First-principles data

Within DFT (r2SCAN), an O atom (bonded to 1 In and 3 Ga; 3.84 Å from the defect) at an O vacancy (charge +2; the missing O was bonded to 3 Ga; nearest metals Ga at 2.1 Å, Ga at 2.5 Å, Ga at 2.8 Å, Ga at 3.1 Å and Ga at 3.2 Å) in amorphous ternary oxide containing indium and gallium in a mole ratio of 1 to 5 (remark: not checked against measurements; a learned potential made the glass; without the cell's charged background, about 0.2 eV higher per unit of positive charge; with the core hole its sign may differ) is found to have an O 1s binding energy shift in the initial-state approximation, relative to the O mean in the pristine film of -0.21 eV and an initial-state oxygen 1s core-electron binding energy minus that of the same atom without the defect of 0.14 eV.
An O atom (bonded to 3 In and 1 Ga; 3.92 Å from the defect) at an O vacancy (charge 0; the missing O was bonded to 3 In and 1 Ga; nearest metals In at 1.8 Å, In at 2.0 Å, Ga at 2.1 Å, In at 2.7 Å and Ga at 3.7 Å) in amorphous ternary oxide containing indium and gallium in a mole ratio of 3 to 1 was studied in DFT (r2SCAN) (remark: not checked against measurements; a learned potential made the glass; it may ionize in a larger cell; with the core hole its sign may differ), where its O 1s binding energy shift in the initial-state approximation, relative to the O mean in the pristine film equals -0.05 eV and its initial-state oxygen 1s core-electron binding energy minus that of the same atom without the defect equals 0.20 eV.
Within DFT (r2SCAN), an O atom (bonded to 3 Ga; to 3 Ga and 1 Zn without the defect; 1.65 Å from the defect) at interstitial H (charge -1; as a hydroxyl; nearest metals Ga at 2.3 Å, Ga at 2.5 Å, Ga at 2.5 Å, Ga at 2.6 Å and Ga at 2.7 Å) in amorphous indium gallium zinc oxide with an atomic ratio of In:Ga:Zn = 1:4:1 (remark: not checked against measurements; a learned potential made the glass; it may ionize in a larger cell; metals trap two of the electrons, and in HSE06 such forms are almost never as stable as charge +1; without the cell's charged background, about 0.2 eV higher per unit of positive charge; with the core hole its sign may differ) is found to have an O 1s binding energy shift in the initial-state approximation, relative to the O mean in the pristine film of 0.26 eV and an initial-state oxygen 1s core-electron binding energy minus that of the same atom without the defect of 0.41 eV.
An O atom (bonded to 2 In and 1 Zn; 3.40 Å from the defect) at an O vacancy (charge +2; the missing O was bonded to 2 In and 1 Ga; nearest metals Ga at 2.4 Å, In at 2.4 Å, In at 2.4 Å, Zn at 3.0 Å and In at 3.6 Å) in amorphous indium gallium zinc oxide with an atomic ratio of In:Ga:Zn = 1:2:1 was studied in DFT (r2SCAN) (remark: not checked against measurements; a learned potential made the glass; without the cell's charged background, about 0.2 eV higher per unit of positive charge; with the core hole its sign may differ), where its O 1s binding energy shift in the initial-state approximation, relative to the O mean in the pristine film equals -0.13 eV and its initial-state oxygen 1s core-electron binding energy minus that of the same atom without the defect equals 0.46 eV.
Within DFT (r2SCAN), an O atom (bonded to 2 In and 2 Ga; 3.53 Å from the defect) at an O vacancy holding one H (charge +1; as H on metal; the missing O was bonded to 2 In and 2 Ga; nearest metals Ga at 2.1 Å, In at 2.2 Å, Ga at 2.4 Å, In at 2.9 Å and In at 3.4 Å) in amorphous ternary oxide containing indium and gallium in a mole ratio of 1 to 1 (remark: not checked against measurements; a learned potential made the glass; the structure isn't a minimum in HSE06; without the cell's charged background, about 0.2 eV higher per unit of positive charge; with the core hole its sign may differ) is found to have an O 1s binding energy shift in the initial-state approximation, relative to the O mean in the pristine film of 0.56 eV and an initial-state oxygen 1s core-electron binding energy minus that of the same atom without the defect of 0.12 eV.
Within DFT (r2SCAN), an O atom (bonded to 2 Ga and 1 Zn; 3.71 Å from the defect) at an O vacancy holding one H (charge -1; as H on metal; the missing O was bonded to 3 Ga; nearest metals Ga at 1.8 Å, Ga at 1.8 Å, Ga at 1.9 Å, Zn at 3.6 Å and Ga at 3.6 Å) in amorphous ternary oxide containing gallium and zinc in a mole ratio of 5 to 1 (remark: not checked against measurements; a learned potential made the glass; metals trap two of the electrons; without the cell's charged background, about 0.2 eV higher per unit of positive charge; with the core hole its sign may differ) is found to have an O 1s binding energy shift in the initial-state approximation, relative to the O mean in the pristine film of -0.30 eV and an initial-state oxygen 1s core-electron binding energy minus that of the same atom without the defect of -0.01 eV.
An O atom (bonded to 1 Ga and 3 Zn; 3.53 Å from the defect) at interstitial H (charge +1; as a hydroxyl; nearest metals Zn at 2.3 Å, Zn at 2.3 Å, Zn at 2.5 Å, Zn at 2.6 Å and Zn at 2.6 Å) in amorphous ternary oxide containing gallium and zinc in a mole ratio of 1 to 5 was studied in DFT (r2SCAN) (remark: not checked against measurements; a learned potential made the glass; without the cell's charged background, about 0.2 eV higher per unit of positive charge; with the core hole its sign may differ), where its O 1s binding energy shift in the initial-state approximation, relative to the O mean in the pristine film equals 0.81 eV and its initial-state oxygen 1s core-electron binding energy minus that of the same atom without the defect equals 0.00 eV.
An O atom (bonded to 4 Zn; 3.98 Å from the defect) at an O vacancy holding one H (charge +1; as H on metal; the missing O was bonded to 1 Ga and 2 Zn; nearest metals Zn at 1.8 Å, Ga at 1.8 Å, Ga at 2.8 Å, Zn at 2.9 Å and Zn at 3.4 Å) in amorphous indium gallium zinc oxide with an atomic ratio of In:Ga:Zn = 1:3:6 was studied in DFT (r2SCAN) (remark: not checked against measurements; a learned potential made the glass; without the cell's charged background, about 0.2 eV higher per unit of positive charge; with the core hole its sign may differ), where its O 1s binding energy shift in the initial-state approximation, relative to the O mean in the pristine film equals -0.21 eV and its initial-state oxygen 1s core-electron binding energy minus that of the same atom without the defect equals 0.08 eV.